bilayer 1T-HfSe$_2$ with antiparallel AbC–CbA stacking order, at +4% biaxial strain, sites lettered from the bottom, anions in capitals by HSE06-D3(BJ) on r²SCAN+rVV10 geometries (remark: not checked against measurements; sensitive to the layer spacing, which this method didn't relax) → relative stacking energy (AbC AcB set to zero) 117.71 meV per unit cell
substitutional Al on the Zr site with a paired O vacancy at the 180° domain boundary on the (100) plane in polar Pca2₁ ZrO$_2$, with the tetragonal pattern kept and the polar layers in register, charge +1, defect at (0, 0, 0) and (0.25, -0.25, 0.25) of the non-polar parent's cell, 3-fold O site, one defect per 51 Å² of wall by r²SCAN+rVV10 → smallest Al bond length, most stable domain-wall configuration 1.81 Å, Q$_B$(Al), lowest-energy site at the wall 2.59 e, minimum Al bond length in the lower-energy domain 1.81 Å, Bader charge on Al in the energetically favored domain 2.59 e
non-crystalline Al$_2$O$_3$ bearing 7.2 fluorine atoms per nm², etch step *AlF2 + *O + HF(g) + H2O(g) → *AlF2-F + *O-H + H2O(g) (HF splitting its H-F bond over AlF2 and O, with H2O as the proton's relay), at a site with one Al that starts bonded to F at 1.65, F at 1.72, O at 1.79 and O at 1.82 Å, 1.11 nm² cell by r²SCAN+rVV10 (remark: one patch of a glass that a learned potential made; one site of one small amorphous model; other bonds change too; the surface is metastable, as it has a lower form) → zero-point vibrational energy (ZPVE) correction to the reaction energy, with reactants and products at infinite separation 0.11 eV
dimerized Si(100)-(2×1) slab bearing one NH$_2$ per dimer along one side of the row and one H per dimer along the other, reaction Si-H* + SiMe3(NMe2) → Si-SiMe3* + HNMe2 (SiMe3(NMe2) = (dimethylamino)trimethylsilane), 1.18 nm² cell, gas at 10 Pa by transition-state theory on HSE06-D3(BJ)//r²SCAN+rVV10 (remark: r2SCAN+rVV10 missed its lab check on sticking probabilities; a higher saddle may lie on the way; the saddle covers only part of the step; with estimated vibrations) → log k (base 10, k in s⁻¹) for the surface reaction from the adsorbed state at 250 °C -3.6
gas-phase reaction TaCl4(NHiPr) → TaCl4 + NHiPr by a collision-limit estimate on PBE0-D3(BJ) (remark: not checked against measurements) → maximum possible log10 k∞ at 200 °C, k∞ in s⁻¹ -16.4, maximum possible log10 k∞ at 300 °C, k∞ in s⁻¹ -10.1, maximum possible log10 k∞ at 400 °C, k∞ in s⁻¹ -5.6
diamond-cubic germanium in No. 227, vacancy–vacancy complex (V$_{\mathrm{Ge}}$–V$_{\mathrm{Ge}}$), at the measured lattice, charge -1, spin 1/2, about Cs symmetry, nucleus: Ge with 4 Ge at 2.45 to 2.54 Å, 3.97 Å from the atom with the most spin, mean of 2 alike by DD-PBE0 on HSE06 geometries (remark: this charge is never the stable one; may be spin-contaminated; the isotropic part lacks core polarization) → isotropic ⁷³Ge hyperfine constant -10.6 MHz, ⁷³Ge dipolar hyperfine constant T (A∥ = a$_{iso}$ + 2T) -1.46 MHz
NF3 adsorbed on fluorinated wurtzite ZnO(10-10), with 11.9 F per nm², coverage 0.75 per nm², intact by r²SCAN+rVV10 (remark: the surface is metastable, as it has a lower form; at best metastable, as a reacted form is lower in r2SCAN+rVV10) → closest nonbonded contact between adsorbate N and surface Zn 2.70 Å, largest F-N bond length change upon adsorption -0.021 Å
clean NiSi(010) (Pnma setting, b the shortest axis), surface Ni atom (bonded to H and 4 Si, and to Si of the adsorbate; 0.2 Å above the adsorbate-free surface's top heavy atom) beside intact adsorbed SiH4, coverage 0.89 per nm² by RPBE ΔSCF on r²SCAN+rVV10 geometries (remark: its lab check passed, but had no case like this; the thin slab distorts; the surface is metastable, as it has a lower form; at best metastable, as a reacted form is lower) → binding energy offset of the nickel 2p3/2 photoemission peak from the substrate's own peak -0.32 eV